formula, symmetry, functional, average nearest-neighbor distance at the 4-coordinate C site [Å]
C₅Ge₄Si₇, Pm, r²SCAN, 1.829
C₇Si₅, Pm, r²SCAN, 1.693